We ran PBEsol+DMFT at 600 K with a fixed double counting on Mn2Lu (Cmcm, orthorhombic) (double counting: fixed, kelvin: 600) and found that its minimum of the magnetic-ion character at the VBM and at the CBM (DMFT, 0 if gapless or if the gap is set by a wide band) is 0.0 % and its average long-lived magnetic moment of the Mn atoms from DMFT is 2.9 Bohr magnetons.